We ran PBE0-D3(BJ)/SMD//B3LYP-D4 with no outer waters on the reaction [Zn(H2O)6]²⁺ + NH2OH ⇌ [Zn(NH2OH)(H2O)5]²⁺ + H2O in aqueous solution (ligand, in any protonation state: hydroxylamine) (remark: the same calculation in ωB97M-V/SMD missed its lab check; the method's mean absolute error on like measurements is 8.8 log units; a structure keeps a stray imaginary mode) and found that its log₁₀ K_bind (25 °C) is 1.8.

When the aqueous complexation reaction [In(H2O)6]³⁺ + C3H6NO2⁻ = [In(C3H7NO2)(OH)(H2O)4]²⁺ + H2O (ligand, in any protonation state: β-alaninate) is calculated with ωB97M-V/SMD//B3LYP-D4 with 12 explicit outer waters plus a DLPNO-CCSD(T) correction found without them (remark: the same calculation in ωB97M-V/SMD missed its lab check; the method's mean absolute error on like measurements is 2.3 log units), the log₁₀ K_bind (25 °C) is 10.9.

We ran LC-ωPBE-D3(BJ)/SMD//B3LYP-D4 with no outer waters on the aqueous equilibrium [Au(H2O)4]³⁺ + SO4²⁻ ⇌ [Au(HSO4)(OH)(H2O)2]⁺ + H2O (ligand, in any protonation state: sulfate) (remark: the same calculation in ωB97M-V/SMD missed its lab check; the method's mean absolute error on like measurements is 8.8 log units) and found that its log₁₀ K_bind (25 °C) is 28.5.

We ran r²SCAN-D4/SMD//B3LYP-D4 with 12 explicit outer waters on the reaction of [Au(H2O)4]³⁺ with C2H3N3 in water to yield [Au(C2H3N3)(H2O)3]³⁺ and H2O (ligand, in any protonation state: 1,2,4-triazole) (remark: the same calculation in ωB97M-V/SMD missed its lab check; the method's mean absolute error on like measurements is 1.9 log units) and found that its log₁₀ K_bind (25 °C) is 8.0.

When the formation of [Cd(C2H3N3)(H2O)5]²⁺ from [Cd(H2O)7]²⁺ and C2H3N3 with release of 2 H2O in aqueous solution (ligand, in any protonation state: 1,2,4-triazole) is calculated with ωB97M-V/SMD//B3LYP-D4 with no outer waters (remark: this method missed its lab check; the method's mean absolute error on like measurements is 8.1 log units), the log₁₀ K_bind (25 °C) is 1.8 and the ΔG°_rxn(25 °C) is -10.6 kJ mol⁻¹.

When the reaction [Bi(H2O)8]³⁺ + C3H3N2⁻ ⇌ [Bi(C3H4N2)(OH)(H2O)4]²⁺ + 3 H2O in aqueous solution (ligand, in any protonation state: pyrazole) is calculated with r²SCAN-D4/SMD//B3LYP-D4 with 12 explicit outer waters (remark: the same calculation in ωB97M-V/SMD missed its lab check; the method's mean absolute error on like measurements is 1.9 log units), the log₁₀ K_bind (25 °C) is 11.3.

When the reaction [Zn(H2O)6]²⁺ + C3H4N2 ⇌ [Zn(C3H4N2)(H2O)5]²⁺ + H2O in aqueous solution (ligand, in any protonation state: pyrazole) is calculated with ωB97M-V/SMD//B3LYP-D4 with 12 explicit outer waters plus a DLPNO-CCSD(T) correction found without them (remark: the same calculation in ωB97M-V/SMD missed its lab check; the method's mean absolute error on like measurements is 2.3 log units), the log₁₀ K_bind (25 °C) is 3.7.

We ran ωB97M-V/SMD//B3LYP-D4 with no outer waters on the ligand substitution [Ni(H2O)6]²⁺ + HPO4²⁻ ⇄ [Ni(HPO4)(H2O)5]⁰ + H2O in aqueous medium (ligand, in any protonation state: phosphate) (remark: this method missed its lab check; the method's mean absolute error on like measurements is 8.1 log units) and found that its log₁₀ K_bind (25 °C) is 14.0 and its ΔG°_rxn(25 °C) is -80.0 kJ mol⁻¹.

When the solution-phase equilibrium C2H6O7P2²⁻ + [Pb(H2O)6]²⁺ ⇌ [Pb(C2H6O7P2)(H2O)3]⁰ + 3 H2O (solvent: water) (ligand, in any protonation state: 1-hydroxyethane-1,1-diphosphonate) is calculated with r²SCAN-D4/SMD//B3LYP-D4 with no outer waters (remark: the same calculation in ωB97M-V/SMD missed its lab check; the method's mean absolute error on like measurements is 8.8 log units), the log₁₀ K_bind (25 °C) is 14.5.

We ran PBE0-D3(BJ)/SMD//B3LYP-D4 with 12 explicit outer waters on the aqueous equilibrium [CeF3(H2O)3] + F⁻ + H2O ⇌ [CeF4(H2O)4]⁻ (remark: the same calculation in ωB97M-V/SMD missed its lab check; the method's mean absolute error on like measurements is 2.2 log units) and found that its log₁₀ K_bind (25 °C) is -1.3.

When the aqueous equilibrium [Au(H2O)2]⁺ + C3H3N2⁻ ⇌ [Au(C3H4N2)(OH)] + H2O (ligand, in any protonation state: imidazole) is calculated with PBE0-D3(BJ)/SMD//B3LYP-D4 with no outer waters (remark: the same calculation in ωB97M-V/SMD missed its lab check; the method's mean absolute error on like measurements is 8.8 log units), the log₁₀ K_bind (25 °C) is 30.1.

We ran PBE0-D3(BJ)/SMD//B3LYP-D4 with 12 explicit outer waters on the reaction [Mn(NH3)4(H2O)2]²⁺ + NH3 ⇌ [Mn(NH3)5(H2O)]²⁺ + H2O in aqueous solution (remark: the same calculation in ωB97M-V/SMD missed its lab check; the method's mean absolute error on like measurements is 2.2 log units) and found that its log₁₀ K_bind (25 °C) is 0.8.